Relaxed structures from a DFT study of Cr on Si's site at the perfect screw dislocation in Si (Fd-3m)

They can include metastable forms and reference structures, such as a clean host or a free molecule. Learned potentials proposed many of the starting structures, and made any amorphous part.

The defect in the dipole's cell (CrSi575, net moment 2 μB), relaxed in r2SCAN:
576
Lattice="20.3435 -18.8596 1.9249 19.8426 18.8596 -1.9245 0 0 15.3992" pbc="T T T"
Si 28.889 9.814 -0.955
Si 13.285 8.966 -0.687
Si 26.655 9.074 -0.733
Si 13.28 6.61 -0.624
Si 15.505 9.773 -0.55
Si 24.412 13.009 -0.574
Si 17.763 5.877 -0.459
Si 24.437 5.927 -0.53
Si 19.973 9.04 -0.491
Si 22.194 9.845 -0.534
Si 15.504 12.13 -0.518
Si 22.188 12.204 -0.483
Si 19.981 6.684 -0.448
Si 17.722 12.934 -0.443
Si 17.791 3.523 -0.319
Si 17.701 15.289 -0.312
Si 19.912 16.105 -0.292
Si 13.57 -0.452 0.049
Si 15.734 0.365 -0.029
Si 39.062 0.388 0.008
Si 19.851 18.457 -0.046
Si 5.597 0.441 0.08
Si 28.786 0.535 0.287
Si 24.65 -3.495 0.397
Si 13.504 -2.812 0.359
Si 5.487 2.786 0.357
Si 34.523 3.469 0.389
Si 26.871 -2.69 0.541
Si 32.305 2.646 0.511
Si 11.319 -3.702 0.643
Si 7.718 3.51 0.608
Si 11.306 -6.021 0.718
Si 7.712 5.884 0.704
Si 29.145 -6.67 0.841
Si 30.014 6.669 0.846
Si 30.019 9.028 0.922
Si 9.054 -6.687 1.043
Si 9.927 9.017 0.974
Si 9.926 6.653 1.051
Si 31.36 -5.901 1.187
Si 27.75 3.685 1.246
Si 27.762 6.004 1.172
Si 12.163 9.761 1.194
Si 25.545 9.849 1.24
Si 31.352 -3.526 1.282
Si 14.409 5.846 1.348
Si 25.545 12.213 1.301
Si 6.763 -2.664 1.378
Si 12.204 2.678 1.351
Si 16.632 6.646 1.441
Si 23.323 6.708 1.406
Si 16.626 9.002 1.391
Si 23.317 9.065 1.374
Si 18.847 9.807 1.433
Si 14.381 12.913 1.395
Si 4.544 -3.487 1.5
Si 33.584 -2.803 1.532
Si 25.565 2.795 1.53
Si 14.425 3.487 1.493
Si 21.104 5.904 1.483
Si 18.838 12.162 1.477
Si 21.056 12.968 1.465
Si 10.286 -0.55 1.602
Si 18.915 2.736 1.639
Si 21.127 3.548 1.616
Si 21.028 15.322 1.605
Si 33.474 -0.458 1.809
Si 25.5 0.437 1.841
Si 23.335 -0.38 1.918
Si 2.198 0.415 1.904
Si 12.405 0.354 1.883
Si 18.988 0.385 1.904
Si 35.699 0.359 1.909
Si 16.781 -0.43 1.954
Si 6.676 -0.339 2.027
Si 19.158 -16.118 2.179
Si 21.371 -15.305 2.202
Si 21.279 -3.539 2.21
Si 16.831 -2.783 2.185
Si 21.351 -12.945 2.334
Si 19.089 -6.692 2.336
Si 14.619 -3.589 2.29
Si 23.49 -2.721 2.257
Si 35.655 2.703 2.264
Si 4.363 3.575 2.284
Si 16.878 -12.221 2.373
Si 23.57 -12.145 2.408
Si 16.855 -9.863 2.434
Si 19.063 -9.045 2.422
Si 14.631 -5.944 2.42
Si 21.309 -5.893 2.351
Si 14.655 -13.027 2.464
Si 23.592 -9.788 2.457
Si 25.794 -6.625 2.517
Si 10.154 -2.774 2.51
Si 12.41 -9.091 2.624
Si 25.807 -8.981 2.592
Si 12.416 -6.742 2.63
Si 28.042 -3.493 2.586
Si 31.152 3.48 2.556
Si 28.031 -5.861 2.705
Si 8.814 2.868 2.655
Si 31.149 5.845 2.696
Si 28.803 0.56 2.809
Si 8.711 0.562 2.93
Si 28.891 9.828 2.901
Si 7.934 -5.868 3.035
Si 11.059 5.85 3.045
Si 32.509 -6.748 3.11
Si 28.905 2.866 3.085
Si 26.661 9.073 3.145
Si 7.946 -3.498 3.153
Si 30.249 -2.771 3.229
Si 11.062 3.483 3.183
Si 13.284 6.636 3.232
Si 26.661 6.716 3.158
Si 13.278 8.998 3.169
Si 24.438 5.932 3.329
Si 15.505 9.781 3.301
Si 22.191 9.838 3.313
Si 15.497 12.137 3.332
Si 24.409 12.998 3.264
Si 34.712 -3.591 3.449
Si 17.757 5.869 3.388
Si 19.976 6.677 3.398
Si 19.97 9.033 3.356
Si 22.187 12.195 3.363
Si 17.716 12.941 3.409
Si 3.395 -2.719 3.482
Si 15.564 2.699 3.475
Si 17.78 3.513 3.526
Si 24.455 3.578 3.455
Si 17.693 15.297 3.541
Si 36.925 -2.785 3.552
Si 22.244 2.768 3.563
Si 19.905 16.108 3.564
Si 26.768 -0.34 3.713
Si 3.242 -0.378 3.82
Si 36.874 -0.432 3.783
Si 15.605 0.356 3.829
Si 22.291 0.418 3.832
Si 39.081 0.385 3.833
Si 19.831 18.458 3.828
Si 13.38 -0.459 3.93
Si 20.101 -0.401 3.859
Si 5.407 0.436 3.898
Si 32.498 0.356 3.857
Si 22.497 -16.094 4.101
Si 18.03 -15.344 4.138
Si 17.951 -3.563 4.126
Si 20.163 -2.753 4.105
Si 30.38 -0.548 4.138
Si 24.637 -3.486 4.243
Si 13.49 -2.804 4.208
Si 5.474 2.795 4.21
Si 18.006 -12.988 4.276
Si 24.69 -12.93 4.335
Si 20.225 -12.178 4.265
Si 20.224 -9.822 4.316
Si 15.755 -6.727 4.331
Si 22.44 -6.658 4.3
Si 17.972 -5.918 4.257
Si 34.518 3.487 4.251
Si 13.535 -12.244 4.435
Si 15.741 -9.085 4.374
Si 22.446 -9.016 4.353
Si 24.662 -5.849 4.397
Si 26.856 -2.665 4.363
Si 32.297 2.68 4.39
Si 26.913 -12.15 4.509
Si 13.527 -9.891 4.507
Si 26.925 -9.795 4.53
Si 11.258 -3.527 4.457
Si 7.659 3.685 4.495
Si 11.265 -5.901 4.555
Si 7.671 6.004 4.571
Si 29.15 -6.684 4.696
Si 30.017 6.651 4.688
Si 29.15 -9.043 4.773
Si 9.935 9.026 4.828
Si 30.014 9.014 4.767
Si 9.05 -6.668 4.902
Si 9.924 6.667 4.898
Si 31.402 -6.021 5.022
Si 27.802 5.884 5.035
Si 31.413 -3.702 5.096
Si 27.81 3.509 5.132
Si 12.163 9.778 5.073
Si 25.529 9.872 5.089
Si 6.773 -2.697 5.198
Si 12.214 2.649 5.228
Si 14.409 5.833 5.195
Si 16.627 9 5.239
Si 23.311 9.067 5.225
Si 25.53 12.226 5.154
Si 4.551 -3.505 5.336
Si 14.433 3.47 5.346
Si 21.096 5.907 5.333
Si 16.632 6.641 5.291
Si 23.314 6.71 5.257
Si 18.849 9.805 5.281
Si 18.843 12.163 5.322
Si 14.383 12.914 5.255
Si 21.063 12.971 5.312
Si 33.598 -2.812 5.38
Si 25.579 2.787 5.381
Si 21.039 15.328 5.45
Si 8.691 0.531 5.451
Si 18.907 2.737 5.485
Si 21.117 3.553 5.463
Si 33.664 -0.453 5.69
Si 6.572 -0.373 5.731
Si 18.968 0.386 5.731
Si 25.689 0.442 5.659
Si 16.778 -0.432 5.758
Si 23.463 -0.373 5.76
Si 2.196 0.414 5.803
Si 35.829 0.361 5.767
Si 12.301 0.323 5.877
Si 19.165 -16.125 6.023
Si 21.377 -15.314 6.045
Si 16.823 -2.782 6.027
Si 14.614 -3.595 6.134
Si 21.29 -3.53 6.063
Si 23.506 -2.715 6.115
Si 35.675 2.701 6.105
Si 4.358 3.574 6.139
Si 21.353 -12.958 6.177
Si 16.882 -12.212 6.225
Si 19.1 -9.05 6.24
Si 19.094 -6.694 6.189
Si 21.314 -5.886 6.201
Si 14.66 -13.016 6.324
Si 23.573 -12.154 6.257
Si 16.877 -9.855 6.276
Si 23.568 -9.797 6.292
Si 14.631 -5.949 6.26
Si 12.4 -9.09 6.449
Si 25.795 -9.015 6.425
Si 12.407 -6.733 6.432
Si 25.788 -6.653 6.36
Si 28.009 -3.5 6.407
Si 8.823 2.754 6.361
Si 31.123 3.481 6.435
Si 28.012 -5.867 6.547
Si 10.163 -2.883 6.504
Si 31.134 5.85 6.554
Si 30.36 -0.579 6.659
Si 28.886 9.814 6.745
Si 10.267 -0.578 6.78
Si 7.917 -5.863 6.894
Si 30.257 -2.885 6.935
Si 11.043 5.846 6.888
Si 32.504 -6.727 7.009
Si 7.916 -3.497 7.033
Si 11.03 3.478 7.006
Si 26.651 6.725 6.96
Si 13.286 8.966 7.013
Si 26.653 9.074 6.968
Si 28.915 2.756 7.078
Si 13.28 6.61 7.076
Si 24.412 13.009 7.126
Si 17.763 5.877 7.241
Si 24.437 5.927 7.17
Si 19.973 9.04 7.209
Si 15.505 9.772 7.15
Si 22.194 9.845 7.166
Si 15.504 12.13 7.182
Si 22.188 12.203 7.217
Si 34.709 -3.592 7.305
Si 3.415 -2.723 7.322
Si 15.58 2.708 7.333
Si 24.449 3.572 7.299
Si 19.981 6.684 7.251
Si 17.722 12.933 7.257
Si 36.919 -2.784 7.413
Si 22.237 2.767 7.403
Si 17.791 3.523 7.38
Si 17.701 15.288 7.387
Si 19.912 16.103 7.408
Si 32.394 0.322 7.562
Si 22.287 0.414 7.634
Si 13.57 -0.452 7.748
Si 3.374 -0.381 7.675
Si 20.081 -0.402 7.684
Si 26.665 -0.371 7.706
Si 36.872 -0.434 7.682
Si 15.733 0.367 7.67
Si 39.062 0.385 7.708
Si 19.851 18.455 7.653
Si 5.597 0.44 7.778
Si 20.154 -2.753 7.95
Si 22.49 -16.092 7.958
Si 18.042 -15.339 7.982
Si 17.942 -3.564 7.972
Si 28.784 0.532 7.987
Si 18.014 -12.985 8.122
Si 20.232 -12.18 8.11
Si 22.438 -6.663 8.15
Si 17.965 -5.921 8.104
Si 24.645 -3.504 8.097
Si 13.503 -2.812 8.059
Si 5.488 2.785 8.056
Si 34.525 3.47 8.088
Si 24.689 -12.929 8.195
Si 20.226 -9.825 8.156
Si 15.751 -9.083 8.217
Si 22.446 -9.02 8.201
Si 15.746 -6.725 8.183
Si 24.661 -5.863 8.243
Si 26.866 -2.695 8.24
Si 32.306 2.647 8.21
Si 13.524 -12.231 8.288
Si 13.522 -9.867 8.349
Si 11.318 -3.702 8.343
Si 7.719 3.509 8.307
Si 26.905 -12.129 8.406
Si 26.91 -9.778 8.4
Si 11.306 -6.021 8.418
Si 7.711 5.883 8.403
Si 29.145 -6.67 8.541
Si 30.013 6.669 8.546
Si 29.146 -9.034 8.621
Si 30.018 9.028 8.62
Si 9.054 -6.686 8.743
Si 9.927 9.016 8.673
Si 9.926 6.652 8.751
Si 31.359 -5.901 8.887
Si 27.75 3.685 8.946
Si 27.762 6.004 8.871
Si 12.162 9.761 8.894
Si 25.544 9.849 8.941
Si 31.352 -3.526 8.982
Si 14.41 5.846 9.048
Si 25.544 12.213 9.001
Si 6.763 -2.665 9.078
Si 12.204 2.678 9.05
Si 16.632 6.646 9.141
Si 23.323 6.708 9.106
Si 16.626 9.002 9.092
Si 23.317 9.065 9.074
Si 18.846 9.807 9.134
Si 14.38 12.912 9.095
Si 4.544 -3.488 9.199
Si 33.583 -2.803 9.231
Si 25.565 2.794 9.23
Si 14.425 3.488 9.193
Si 21.104 5.904 9.183
Si 18.838 12.162 9.176
Si 21.056 12.968 9.165
Si 10.285 -0.549 9.302
Si 18.915 2.737 9.339
Si 21.127 3.548 9.316
Si 21.028 15.322 9.305
Si 33.473 -0.459 9.509
Si 25.499 0.435 9.54
Si 23.335 -0.381 9.617
Si 2.2 0.408 9.6
Si 12.404 0.354 9.582
Si 18.988 0.386 9.604
Si 35.698 0.358 9.609
Si 16.781 -0.428 9.652
Si 6.676 -0.339 9.726
Si 19.158 -16.123 9.878
Si 21.37 -15.308 9.898
Si 21.278 -3.539 9.909
Si 16.829 -2.779 9.882
Si 21.347 -12.953 10.03
Si 19.088 -6.701 10.037
Si 21.306 -5.894 10.049
Si 14.619 -3.589 9.989
Si 23.488 -2.723 9.956
Si 35.655 2.702 9.963
Si 4.362 3.573 9.982
Si 16.881 -12.222 10.072
Si 23.565 -12.148 10.108
Si 16.875 -9.863 10.125
Si 23.566 -9.79 10.143
Si 19.097 -9.058 10.075
Si 14.632 -5.944 10.119
Si 14.657 -13.027 10.163
Si 25.79 -6.628 10.215
Si 10.154 -2.773 10.21
Si 12.41 -9.091 10.321
Si 25.786 -8.983 10.28
Si 12.416 -6.742 10.329
Si 28.04 -3.495 10.285
Si 31.152 3.479 10.255
Si 28.027 -5.863 10.404
Si 8.813 2.868 10.354
Si 31.15 5.845 10.395
Si 28.802 0.56 10.508
Si 8.71 0.562 10.63
Si 28.891 9.828 10.6
Si 7.934 -5.867 10.735
Si 11.059 5.85 10.744
Si 32.508 -6.748 10.81
Si 28.905 2.866 10.784
Si 26.661 9.073 10.845
Si 7.946 -3.498 10.854
Si 30.247 -2.772 10.928
Si 11.061 3.483 10.883
Si 13.284 6.636 10.932
Si 26.661 6.716 10.857
Si 13.278 8.998 10.869
Si 24.438 5.932 11.029
Si 15.504 9.781 11
Si 22.191 9.838 11.014
Si 15.497 12.137 11.032
Si 24.409 12.998 10.965
Si 34.712 -3.592 11.149
Si 17.757 5.869 11.088
Si 19.976 6.677 11.097
Si 19.97 9.034 11.056
Si 22.187 12.195 11.063
Si 17.716 12.941 11.109
Si 3.395 -2.719 11.182
Si 15.564 2.699 11.175
Si 17.78 3.513 11.226
Si 24.455 3.578 11.154
Si 17.693 15.297 11.241
Si 36.924 -2.787 11.252
Si 22.245 2.768 11.263
Si 19.905 16.108 11.263
Si 26.768 -0.341 11.412
Si 3.242 -0.379 11.52
Si 36.874 -0.433 11.482
Si 15.605 0.357 11.529
Si 22.291 0.418 11.531
Si 39.081 0.383 11.533
Si 19.831 18.459 11.529
Si 13.38 -0.459 11.63
Si 20.101 -0.401 11.558
Si 5.407 0.436 11.598
Si 32.497 0.354 11.556
Si 22.5 -16.105 11.79
Si 18.03 -15.347 11.836
Si 17.949 -3.561 11.821
Si 20.162 -2.752 11.804
Si 30.378 -0.549 11.837
Si 17.969 -5.913 11.949
Si 24.636 -3.487 11.943
Si 13.49 -2.804 11.907
Si 5.473 2.795 11.909
Si 34.517 3.485 11.95
Si 18.007 -12.99 11.975
Si 24.688 -12.932 12.035
Si 20.227 -12.183 11.963
Si 20.221 -9.825 12
Si 15.755 -6.727 12.032
Si 22.437 -6.658 11.999
Si 13.537 -12.244 12.134
Si 15.749 -9.085 12.062
Si 22.441 -9.016 12.052
Si 24.66 -5.849 12.095
Si 26.855 -2.666 12.062
Si 32.296 2.678 12.089
Si 26.911 -12.151 12.206
Si 13.532 -9.891 12.2
Si 26.914 -9.796 12.218
Si 11.258 -3.527 12.157
Si 7.658 3.685 12.194
Si 11.265 -5.901 12.254
Si 7.67 6.004 12.27
Si 29.147 -6.685 12.395
Si 30.018 6.651 12.387
Si 29.142 -9.043 12.468
Si 9.931 9.026 12.525
Si 30.018 9.014 12.464
Si 9.05 -6.668 12.601
Si 9.923 6.667 12.596
Si 31.399 -6.022 12.721
Si 27.803 5.884 12.735
Si 31.411 -3.704 12.795
Si 27.811 3.51 12.831
Si 12.16 9.777 12.771
Si 25.53 9.872 12.788
Si 6.773 -2.696 12.898
Si 12.214 2.649 12.928
Si 14.409 5.833 12.895
Si 16.627 9 12.939
Si 23.312 9.067 12.925
Si 25.531 12.226 12.854
Si 4.551 -3.504 13.037
Si 14.433 3.47 13.046
Si 21.096 5.907 13.032
Si 16.632 6.641 12.99
Si 23.314 6.71 12.957
Si 18.849 9.806 12.981
Si 18.843 12.163 13.022
Si 14.382 12.914 12.954
Si 21.063 12.972 13.012
Si 33.596 -2.815 13.079
Si 25.579 2.787 13.08
Si 21.039 15.329 13.15
Si 8.691 0.532 13.151
Si 18.907 2.737 13.184
Si 21.118 3.552 13.163
Si 33.661 -0.457 13.389
Si 6.572 -0.372 13.431
Si 18.968 0.385 13.43
Si 25.689 0.443 13.358
Si 16.778 -0.433 13.457
Si 23.464 -0.372 13.459
Si 2.196 0.415 13.504
Si 35.826 0.355 13.466
Si 12.301 0.323 13.576
Si 19.165 -16.127 13.723
Si 21.383 -15.332 13.733
Si 16.824 -2.783 13.725
Si 14.614 -3.594 13.833
Si 21.29 -3.529 13.762
Si 23.506 -2.714 13.814
Si 35.668 2.694 13.805
Si 4.358 3.574 13.839
Si 21.361 -12.979 13.864
Si 16.881 -12.215 13.922
Si 19.074 -9.033 13.896
Si 19.088 -6.682 13.884
Si 21.313 -5.886 13.901
Si 14.66 -13.017 14.023
Si 23.572 -12.158 13.957
Si 16.866 -9.859 13.977
Si 23.566 -9.801 13.986
Si 14.63 -5.949 13.96
Si 12.405 -9.09 14.144
Si 25.796 -9.016 14.12
Si 12.407 -6.733 14.131
Si 25.784 -6.653 14.059
Si 28.008 -3.501 14.107
Si 8.822 2.755 14.061
Si 31.123 3.482 14.134
Si 28.01 -5.868 14.247
Si 10.164 -2.883 14.203
Si 31.135 5.851 14.253
Si 30.359 -0.58 14.358
Si 10.267 -0.578 14.48
Si 7.917 -5.863 14.594
Si 30.256 -2.886 14.634
Si 11.043 5.846 14.587
Si 32.503 -6.727 14.708
Si 7.916 -3.498 14.732
Si 11.03 3.478 14.705
Si 26.652 6.725 14.659
Si 28.916 2.758 14.778
Si 34.709 -3.592 15.005
Si 3.414 -2.72 15.023
Si 15.581 2.707 15.033
Si 24.449 3.572 14.999
Si 36.919 -2.783 15.113
Si 22.237 2.767 15.103
Si 32.393 0.321 15.261
Si 22.287 0.414 15.334
Si 3.372 -0.376 15.377
Si 20.081 -0.404 15.384
Si 26.667 -0.367 15.406
Si 36.873 -0.433 15.381
Si 20.154 -2.754 15.65
Si 22.489 -16.09 15.659
Si 18.033 -15.35 15.682
Si 17.941 -3.564 15.671
Si 18 -12.996 15.822
Si 20.228 -12.238 15.79
Si 22.446 -6.648 15.849
Si 17.964 -5.92 15.803
Si 24.69 -12.929 15.894
Cr 20.233 -9.826 15.86
Si 15.748 -9.081 15.917
Si 22.505 -8.997 15.92
Si 15.745 -6.725 15.883
Si 24.669 -5.85 15.943
Si 13.525 -12.23 15.987
Si 13.521 -9.866 16.05
Si 26.906 -12.129 16.105
Si 26.909 -9.778 16.099
Si 29.145 -9.034 16.319
